rev-vdW-DF2 predicts that Ta(HI)NI₂* dissociation into TaNI₂* + HI* on the nitrogen-terminated (101̄1) surface of ε-TaN (remark: this method puts whole depositions too far uphill) has a reaction energy relative to isolated adsorbed species, without coadsorbate interactions of -0.62 eV.
transition-state theory with Eckart tunneling on ωB97M-V//ωB97X-D3(BJ) predicts that the gas-phase ligand exchange Rh(acac)(cod) + SiH2Cl2 → Rh(cod)Cl + SiH2ClOC(CH3)(CHC(CH3)(O)) (acac: acetylacetonate, cod: 1,5-cyclooctadiene) (remark: not checked against measurements) has a log₁₀ of the rate coefficient in cm³ molecule⁻¹ s⁻¹ at 100 °C in the high-pressure limit of -22.8, a log₁₀ of the rate coefficient in cm³ molecule⁻¹ s⁻¹ at 200 °C in the high-pressure limit of -21.3, a log₁₀ of the rate coefficient in cm³ molecule⁻¹ s⁻¹ at 300 °C in the high-pressure limit of -20.3 and a log₁₀ of the rate coefficient in cm³ molecule⁻¹ s⁻¹ at 400 °C in the high-pressure limit of -19.5.
LAK predicts that β-NbPd₃ (r2SCAN structure, axes c < a < b) has an average Fermi velocity of 4.15 ×10⁵ m/s.
ωB97M-V//ωB97X-D3(BJ) predicts that gaseous CrO2Cl(NH2) (name: amidochlorodioxochromium) (remark: not checked against measurements; unsure, as CCSD(T) disagrees; the double hybrid and the other functionals disagree) has a vertical electron affinity of 2.48 eV, an adiabatic EA of 3.17 eV and an anion VDE of 4.13 eV.
binary-encounter-Bethe (BEB) theory on Hartree-Fock orbitals with an ωB97M-V threshold gives gaseous Ni(CO) (name: carbonylnickel) (remark: not checked against measurements; its ionization threshold is unsure; Hartree-Fock's electronic state may differ from DFT's) a maximum total electron ionization cross section σ_max of 6.68 Å² and an electron energy at which the ionization cross section peaks of 112 eV.
HSE06 on r2SCAN geometries gives In-doped 4H-SiC (P6₃mc, 1.0×10²¹ cm⁻³, 2.08% of C sites substituted) (periodic array of neutral dopants, site beside 4 Si (hexagonal), at the undoped r2SCAN lattice, site symmetry 3m, no spin-orbit coupling) (remark: not checked against measurements; another form is close in energy, and other methods may prefer it) a calculated dopant-induced band-gap change ΔEg between host-derived band edges of 0.192 eV.
transition-state theory on optB88-vdW//r2SCAN+rVV10 gives tetrakis(dimethylamido)hafnium adsorbed on a full inhibitor layer of trimethoxy(phenyl)silane (bound by SiPh(OMe)3 + H* → SiC8H11O2* + CH4O; 2.1 per nm²) on amorphous SiO₂ with 4.1×10¹⁴ OH/cm² (1.45 nm² cell) (remark: not checked against measurements; one patch of a glass that a learned potential made; the slab has a lower form; with estimated vibrations) an Arrhenius Ea for molecular desorption at 250 °C of 1.03 eV, a common logarithm of k_des in s⁻¹ for the molecularly adsorbed species leaving intact at 150 °C of 6.8, a common logarithm of k_des in s⁻¹ for the molecularly adsorbed species leaving intact at 250 °C of 9.2 and a common logarithm of k_des in s⁻¹ for the molecularly adsorbed species leaving intact at 350 °C of 10.8.
detailed balance with unit sticking on RPBE//rev-vdW-DF2 predicts that HF on Ni-terminated δ-Ni₂Si(100), axes b < a < c (remark: the same calculation in rev-vdW-DF2 missed its lab check on binding energies) has a common logarithm of the desorption rate coefficient k_des in s⁻¹ at 200 °C of 14.0, a common logarithm of the desorption rate coefficient k_des in s⁻¹ at 300 °C of 14.0 and a common logarithm of the desorption rate coefficient k_des in s⁻¹ at 400 °C of 13.9.
r2SCAN-D4/SMD//B3LYP-D4 with 12 explicit outer waters gives the reaction [MoO(OH)₃(H₂O)] + NH₂OH ⇌ [MoO(NH₂OH)(OH)₃] + H₂O in aqueous solution (ligand, in any protonation state: hydroxylamine) (remark: not checked against measurements, and ωB97M-V/SMD's mean absolute error on binding constants is 1.8 log units) a log K value for the reaction at 25 °C of 3.8.
optB88-vdW//r2SCAN+rVV10 gives the reaction OH* + BuPO3H2 → O2P(OH)Bu* + H2O (BuPO3H2 = butylphosphonic acid) on amorphous HfO2 with 6.7 OH per nm² (1.19 nm² cell) (remark: not checked against measurements; one patch of a glass that a learned potential made) a reaction energy from the separated reactants to the adsorbed products of -2.12 eV, a reaction energy including product desorption, relative to the separated reactants of -1.61 eV and a desorption energy of the gaseous by-product of 0.51 eV.
r2SCAN+rVV10 gives wurtzite Al0.75Sc0.25N with Be on 6.25% of the cation sites and compensating vacancies on 2.08% of the N sites (stress-free, one quasi-random Al33Sc12Be3N47 cell) a mean Born effective charge of nitrogen at right angles to the c axis of -2.68 e and a mean Z*zz of N (z ∥ c) of -2.83 e.
PBE0-D3(BJ)/SMD//B3LYP-D4 gives F⁻-induced Si–C bond scission in SiF₃–CH₃ (low-k SiCOH cluster model) in aqueous solution (no further explicit waters, etchant at 1 mol/L, associative path) (remark: this method missed its lab check; no saddle was found, so a constrained structure stands in for it; in ωB97M-V/SMD it lies below a neighboring minimum, so is no barrier from that side; with so few waters the separated reactants lie too high, so the etchant seems too reactive) a G_rel of the 1st TS (forming Si–F bond, 25 °C, zero at separated reactants) of 17.3 kJ/mol.
ωB97X-D3(BJ) gives gaseous Ge(SiH3)3⁺ (singlet, cation of: tris(silyl)germanium) a r(Ge-Si) (center to ligand) of 2.388 angstrom and a θ_Si-Ge-Si of 120 deg.
HSE06 on r2SCAN geometries predicts that an O atom (bonded to 2 Ga and 1 Zn; 3.16 Å from the defect) at an O vacancy (charge +2; the missing O was bonded to 1 In, 1 Ga and 2 Zn; nearest metals Ga at 2.4 Å, In at 2.5 Å, Zn at 2.5 Å, Zn at 2.8 Å and Ga at 3.2 Å) in low-density amorphous InGaZnO₄ (5.53 g/cm³) (remark: such values missed their lab check; a learned potential made the glass) has a ¹⁷O quadrupolar coupling constant C_Q of 5.63 MHz.
DFT-PBEsol predicts that zinc-doped ZrO₂ in the polar Pca2_1 phase, Zn on 6.25% of cation sites with compensating V_O on 3.12% of O sites (stress-free, one quasi-random Zr30Zn2O62 cell) (remark: not checked against measurements) has an ε∞ (mean) of 5.41.
r2SCAN+rVV10 gives tricarbonyl(1,3-cyclohexadiene)ruthenium adsorbed on bare Cu(111) (coverage 1.14 per nm², intact) (remark: at best metastable, as a reacted form is lower in r2SCAN+rVV10) a deformation energy of the surface of 0.11 eV, an E(adsorbate in adsorbed geometry) − E(relaxed free adsorbate) of 1.63 eV, an interaction energy of the deformed adsorbate and surface of -2.87 eV and a non-local van der Waals contribution to the adsorption energy of -0.91 eV.
ωB97M-V/SMD//B3LYP-D4 gives the third transition state in the aqueous cleavage of the Ge-O bond of Ge(OH)3-OSi(OH)3 (a cluster model of SiGe's oxide) by H3PO4 (3 further explicit waters, etchant at 1 mol/L, associative path; at this point: Ge-O breaks) a bond order (Wiberg) of the Ge–O linkage to the departing fragment of 0.17, an IAO atomic charge at the Ge centre of 1.78 e and a leaving O atom charge (IAO) of -0.88 e.
r2SCAN+rVV10 gives the reaction [C2H5O]* + Hf(NEtMe)4 → NEtMe* + [C2H5O]Hf(NEtMe)3 (Hf(NEtMe)4 = tetrakis(ethylmethylamido)hafnium) at a full inhibitor layer of ethanol (bound by EtOH → C2H5O* + ½ H2; 5.7 per nm²) on bare Ru(0001) (1.57 nm² cell) (remark: an unconfirmed saddle) a q_Bader of the reacting Ru atom at the transition state of 0.21 e, a q_Bader of the reacting O atom at the transition state of -1.26 e, a q_Bader of the reacting Hf atom at the transition state of 2.48 e and a q_Bader of the reacting N atom at the transition state of -1.12 e.
r2SCAN+rVV10 predicts that the band of the rock of CH3 bonded to C (mixed with the rock of CH3 bonded to N; C-C stretch of CH3 bonded to C; the highest in wavenumber of 3 such; 4 modes per cell) at the reacting site after the step O-H* + Hf(NEtMe)4 → O-Hf(NEtMe)3* + HNEtMe on Si(100)-(2×1), with one OH and one H on each dimer, and every OH on the same side of the row (1.2 nm² cell) (remark: not checked against measurements; this method's intensities are noisy on Si and Ge, and weak ones by twofold or more; the product may have lower forms) has an infrared intensity I⊥ (per cell, field perpendicular to the surface plane) of 11 km/mol.
PBE0-D3(BJ) gives gaseous [Lu(NMe2)3]2 a shortest Lu-N distance, centre to ligand of 2.110 angstrom, a r_max(Lu–N), central atom to ligand of 2.322 angstrom, an intrinsic atomic orbital (IAO) charge of the central Lu atom of 1.16 e, a net atomic charge of the central lutetium atom by Bader partitioning of 2.06 e and a central atom–central atom distance of 3.380 angstrom.
PBEsol on HSE06 geometries predicts that the point defect Cu_Ti in anatase (TiO₂) (charge -2, spin 1/2, about C2v symmetry, nucleus: Ti with 6 O at 1.83 to 2.02 Å, 2.99 Å from the atom with the most spin, mean of 4 alike) (remark: hardly checked against measurements for such a metal) has an A_iso(⁴⁷Ti) of 0.51 MHz and an axial component of the ⁴⁷Ti hyperfine tensor, (A∥ − a_iso)/2 of -0.15 MHz.
HSE06 on r2SCAN geometries gives an O atom (bonded to 2 Ga and 1 Zn; 3.87 Å from the defect) at interstitial H (charge -1; as a hydroxyl; nearest metals In at 2.6 Å, Ga at 2.6 Å, In at 2.6 Å, Ga at 2.9 Å and Ga at 3.3 Å) in amorphous multicomponent oxide with In, Ga and Zn cations in a mole ratio of 1:2:1 (remark: such values missed their lab check; a learned potential made the glass; metals trap two of the electrons, and in HSE06 such forms are almost never as stable as charge +1; includes a lasting rearrangement of the glass; the sign means little, as η is near 1) a ¹⁷O quadrupolar coupling constant C_Q of 3.94 MHz.
scalar-relativistic LDA gives an isolated neutral Al–Ca atom pair (lowest electronic state found, relative to the separate atoms) (remark: not checked against measurements) an interaction potential at an internuclear distance of 1 Å of 77.00 eV, an interaction potential at an internuclear distance of 1.1 Å of 51.59 eV, an interaction potential at an internuclear distance of 1.2 Å of 34.27 eV, an interaction potential at an internuclear distance of 1.3 Å of 23.06 eV, an interaction potential at an internuclear distance of 1.4 Å of 15.83 eV and an interaction potential at an internuclear distance of 1.5 Å of 11.10 eV.
LAK on r2SCAN geometries gives an O atom (bonded to 3 In and 2 Zn; to 2 In and 2 Zn without the defect; 3.31 Å from the defect) at interstitial H (charge -1; as H on metal; nearest metals Zn at 1.6 Å, Zn at 1.9 Å, In at 2.9 Å, Zn at 3.0 Å and Zn at 3.0 Å) in amorphous In-Zn oxide (In:Zn = 1:3) (remark: such values missed their lab check; a learned potential made the glass; usually not the lowest form at this charge) a ¹⁷O quadrupolar coupling constant C_Q of -2.14 MHz.
LAK on r2SCAN geometries predicts that beta-Ga₂O₃ (C2/m) containing 3.2×10²¹ zirconium atoms per cubic centimeter in place of 8.33% of its gallium atoms (periodic array of neutral dopants, site beside 6 O, at the undoped r2SCAN lattice, no spin-orbit coupling) (remark: the same calculation in HSE06 missed its lab check; the mass is rough, as the band is strongly mixed) has an optical effective mass of electrons m*_opt of 0.817 m_e and a ħω_p of 2.31 eV.
G0W0@r2SCAN + r2SCAN relaxation energies predicts that the point defect Cuᵢ in cubic Y₂O₃ (remark: a lower state may be missing; less sure for a partly filled d or f shell; the carriers may be the host's own; the host's gap may be too narrow; not converged with the cell's size; not checked against measurements) has a trap level Et − Ev (2+/+) of 1.45 eV.
PBE0-D3(BJ) on r2SCAN+rVV10 geometries predicts that the reaction Si-N + NH3 → Si-NH2 + H-N of one molecule with one Si-N bond in Si₂N₂O glass (at one 1.87 Å bond picked for a low product, with the attacked Si bonded to 1 O and 3 N, and the leaving N to 3 Si at angles of 89° and 153° to the bond) (remark: barely checked against measurements; a learned potential made the glass; probably about 0.2 eV too low, to judge by coupled cluster on molecules; the highest of 2 saddles) has a relative TS energy ΔETS (w.r.t. the gas-phase reactant and guest-free glass) of 0.48 eV and an activation energy relative to the molecule's lowest-energy state next to the bond of 1.08 eV.
hybrid DFT (HSE06) gives a nearest-neighbor N_C–V_Si pair in 4H-SiC in P6₃mc, no. 186 (4H polytype, charge 0, spin 3/2, on the hexagonal site of C and the quasi-cubic site of Si, about Cs symmetry, nucleus: N with 3 Si at 1.78 Å, part of the defect, 3.47 Å from the atom with the most spin) (remark: a state with opposed spins is lower; not HSE06's ground state) a smallest-magnitude principal value of the ¹⁴N hyperfine tensor of 1.27 MHz, a ¹⁴N A-tensor eigenvalue of intermediate magnitude of 1.28 MHz, a ¹⁴N hyperfine A-tensor eigenvalue with the largest absolute value of 3.58 MHz and a part of the ¹⁴N hyperfine constant a_iso due to core-electron spin polarization of -0.73 MHz.
ωB97X-D3(BJ) gives the gas-phase protolysis Mo(CH2CHCH2)Cp(CO)2 + CH3OH → Mo(CH3O)Cp(CO)2 + CH3CHCH2 a length of the newly formed Mo–O bond in the first product of 1.90 angstrom, a first-product Mayer bond order for the newly created Mo–O bond of 0.97, a Hirshfeld charge q(Mo) in the first product of 0.46 e, a H-C bond length in the second product (bond formed by the reaction) of 1.10 angstrom and a Mayer bond order between the newly bonded H and C atoms in the second product of 0.96.
DFT (r2SCAN) gives Ni in solid solution in Zr in P6₃/mmc, no. 194 (remark: this method missed its lab check on differences between solutes) an equilibrium activation energy for diffusion by the vacancy mechanism, relative to its most stable site of 2.88 eV.
DLPNO-CCSD(T)/CBS//B3LYP-D4 plus ωB97M-V/SMD solvation predicts that the wet-etch step in which liquid water breaks the Si-C bond of SiF₃-CH₂SiH₃ (cluster model for SiC or SiCO) (3 further explicit waters, in pure water, associative path) (remark: this method missed its lab check) has a relative Gibbs energy of the pre-reactive complex (25 °C, separated reactants as zero) of 22.7 kJ/mol, a G_rel of the 1st TS (forming Si–O bond, 25 °C, zero at separated reactants) of 40.3 kJ/mol, a free-energy difference at 25 °C (first intermediate, an adduct, minus separated reactants) of 31.4 kJ/mol, a G_rel of the 2nd TS (H transfer, 25 °C, reference: reactants at infinite separation) of 41.1 kJ/mol, a G(INT2, adduct) − G(separated reactants) at 25 °C of 35.7 kJ/mol and a Gibbs energy of the third transition state relative to the separated reactants (Si-C breaks and H transfer, 25 °C) of 164.6 kJ/mol.
transition-state theory on optB88-vdW//r2SCAN+rVV10 (no better than guessing on published processes) gives the initial uptake of tricarbonyl(trimethylenemethane)ruthenium after the inhibitor acetic acid (100 Pa; a full layer wherever it stays) on Cu₂O(100) (native Cu oxide model, 5.6 bridging OH/nm²) vs. a-SiO₂ (4.1 OH/nm²) (precursor at 10 Pa) (remark: r2SCAN+rVV10 missed its lab check on sticking probabilities; first steps on ideal surfaces, not a film's selectivity; one patch of a glass that a learned potential made; the limits are for a further step that takes 1 s or no time; the reference surface relaxed to a lower form; the slab has a lower form; this approach missed its lab check on selectivity; uptake on SiO2 may be too high; uptake on oxidised Cu is rough) a lower limit of log10 of the uptake rate on oxidised Cu over that on SiO₂ at 150 °C of -4.4 and an upper bound on log10(rox-Cu/r_SiO₂) at 150 °C of -2.8.